Relaxed structures from a DFT study of one Br atom on free-standing graphene with a divacancy rebuilt as three pentagons and three heptagons

They can include metastable forms, forms that only their symmetry keeps from distorting, and reference structures, such as a clean host or a free molecule. Many lattices were held, and may come from another functional. Learned potentials proposed many of the starting structures, and made any amorphous part.

A sheet (1 Br and 70 C atoms), relaxed in r2SCAN+rVV10:
71
Lattice="14.7365 0 0 -7.3683 12.7622 0 0 0 14" pbc="T T F"
C 14.653 -0.001 5.847
C 3.732 0.702 5.791
C 6.194 0.705 5.759
C 8.685 0.709 5.771
C 11.233 0.723 5.779
C 13.964 1.29 5.812
C 4.947 1.408 5.772
C 7.428 1.413 5.771
C 9.933 1.421 5.78
C 12.444 1.505 5.788
C -0.192 2.693 5.843
C 4.886 2.809 5.804
C 7.371 2.836 5.79
C 9.828 2.846 5.793
C 12.229 2.902 5.804
C 3.604 3.437 5.831
C 6.122 3.534 5.805
C -1.294 3.593 5.831
C 8.587 3.557 5.8
C 11.013 3.6 5.806
C 3.612 4.871 5.833
C 6.105 4.946 5.822
C -1.286 4.994 5.837
C 8.564 4.987 5.82
C 10.995 5.03 5.822
C -0.042 5.648 5.842
C 2.38 5.575 5.841
C 4.848 5.61 5.828
C -2.516 5.73 5.83
C 7.334 5.685 5.828
C 9.767 5.749 5.828
C 2.399 7.013 5.828
C 4.852 7.031 5.828
C -0.034 7.075 5.829
C 7.326 7.114 5.841
C -2.521 7.151 5.829
C 9.746 7.186 5.841
C 3.628 7.732 5.821
C -1.261 7.815 5.822
C 1.197 7.773 5.82
C 6.084 7.767 5.835
C -3.755 7.891 5.833
C 8.509 7.921 5.85
C -1.246 9.227 5.805
C 1.22 9.203 5.8
C 3.645 9.163 5.804
C 6.074 9.169 5.829
C -3.763 9.324 5.83
C 0.004 9.926 5.79
C 2.462 9.916 5.792
C 4.864 9.86 5.802
C -2.481 9.951 5.804
C 7.18 10.068 5.843
C 0.06 11.348 5.771
C 2.565 11.342 5.779
C 5.077 11.258 5.786
C -2.421 11.353 5.773
C 6.598 11.477 5.81
C 3.865 12.041 5.778
C -3.634 12.059 5.793
C -1.173 12.056 5.759
C 1.317 12.052 5.771
C 2.438 1.234 5.872
C 2.349 2.661 5.862
C 1.095 3.37 5.861
C 1.14 4.839 5.851
C 8.462 9.391 5.861
C -5.018 10.102 5.862
C -4.931 11.525 5.876
C 1.465 -0.001 6.124
Br 1.409 0 8.241

A sheet (1 Br and 70 C atoms, net moment 1 μB), relaxed in r2SCAN+rVV10:
71
Lattice="14.7365 0 0 -7.3683 12.7622 0 0 0 14" pbc="T T F"
C 3.865 0.715 5.916
C -3.504 12.049 5.915
C 6.216 0.722 6.02
C 5.02 1.46 5.978
C -2.348 11.304 5.977
C -1.153 12.041 6.021
C 2.597 1.226 6.194
C 4.932 2.862 6.218
C -2.437 9.901 6.217
C -4.77 11.539 6.193
C 1.828 0.001 6.342
C 7.38 1.454 6.275
C 0.012 11.309 6.276
C 2.437 2.665 6.438
C 7.358 2.887 6.401
C 3.656 3.477 6.396
C 6.134 3.604 6.372
C -1.235 9.159 6.373
C -3.713 9.287 6.394
C -0.012 9.875 6.403
C -4.932 10.099 6.436
C 8.544 0.719 6.527
C 1.175 12.043 6.528
C 8.551 3.608 6.642
C 3.653 4.911 6.604
C 6.119 5.02 6.583
C -1.251 7.743 6.584
C -3.716 7.852 6.603
C 1.182 9.154 6.646
C 1.195 3.357 6.733
C 8.553 5.037 6.705
C 2.413 5.585 6.713
C 4.874 5.687 6.679
C 7.332 5.766 6.69
C -0.037 6.997 6.692
C -2.495 7.076 6.678
C 9.781 7.178 6.711
C 1.183 7.726 6.708
C 8.558 7.947 6.749
C 8.563 9.406 6.73
C 1.191 4.816 6.751
C -0.037 5.559 6.812
C 9.782 5.736 6.787
C 2.414 7.026 6.79
C 7.331 7.203 6.811
C 0.586 0.001 6.904
C 9.688 1.448 6.866
C 9.745 2.871 6.86
C 10.998 4.978 6.911
C -2.494 5.646 6.878
C 4.875 7.117 6.88
C 3.629 7.784 6.914
C 2.375 9.89 6.865
C 2.318 11.314 6.869
C -1.272 4.865 6.958
C 6.096 7.898 6.959
C -0.043 2.631 7.062
C 10.976 3.547 7.05
C 3.607 9.215 7.055
C 7.324 10.133 7.06
C -0.074 1.203 7.249
C -1.271 3.427 7.171
C 6.097 9.336 7.172
C 7.292 11.561 7.248
C 10.806 0.723 7.271
C 12.184 2.781 7.306
C 4.814 9.981 7.311
C 3.436 12.038 7.274
C 11.953 1.4 7.555
C 4.584 11.361 7.561
Br 13.254 0 8.085

A sheet (70 C atoms), relaxed in r2SCAN+rVV10:
70
Lattice="14.7365 0 0 -7.3683 12.7622 0 0 0 14" pbc="T T F"
C 1.49 0.003 0.002
C 3.75 0.696 0.001
C 6.211 0.705 0.001
C 8.707 0.711 0.001
C 11.258 0.72 0.002
C 2.418 1.199 0.002
C -0.746 1.293 0.002
C 4.961 1.403 0.001
C 7.448 1.413 0.001
C 9.956 1.419 0.001
C 12.481 1.498 0.002
C -0.174 2.696 0.002
C 2.358 2.653 0.002
C 4.904 2.808 0.001
C 7.391 2.832 0.001
C 9.849 2.845 0.001
C 12.254 2.902 0.002
C 1.116 3.371 0.002
C 3.613 3.429 0.001
C 6.135 3.528 0.001
C -1.276 3.597 0.002
C 8.608 3.553 0.001
C 11.036 3.598 0.002
C 1.16 4.845 0.001
C 3.627 4.865 0.001
C 6.122 4.943 0.001
C -1.268 5 0.001
C 8.584 4.987 0.001
C 11.017 5.029 0.002
C 2.397 5.575 0.001
C 4.865 5.605 0.001
C -2.498 5.733 0.001
C -0.024 5.653 0.001
C 7.351 5.681 0.001
C 9.785 5.747 0.001
C 2.418 7.017 0.001
C 4.871 7.029 0.001
C -0.015 7.079 0.001
C 7.344 7.11 0.001
C -2.503 7.158 0.001
C 9.765 7.187 0.001
C 3.649 7.735 0.001
C -1.245 7.818 0.001
C 1.217 7.776 0.001
C 6.101 7.762 0.001
C -3.741 7.898 0.001
C 8.528 7.917 0.001
C -1.23 9.233 0.001
C 1.242 9.208 0.001
C 3.669 9.166 0.001
C 6.094 9.167 0.001
C -3.752 9.333 0.001
C 8.483 9.392 0.002
C 0.024 9.929 0.001
C 2.483 9.917 0.001
C 4.888 9.863 0.001
C -2.464 9.954 0.001
C -5.008 10.112 0.002
C 7.197 10.064 0.002
C 0.081 11.349 0.001
C 2.589 11.345 0.001
C 5.114 11.266 0.002
C -2.405 11.358 0.001
C 6.624 11.476 0.002
C -4.946 11.559 0.002
C 3.889 12.044 0.002
C -3.617 12.065 0.001
C -1.156 12.057 0.001
C 1.339 12.052 0.001
C 7.366 12.761 0.002
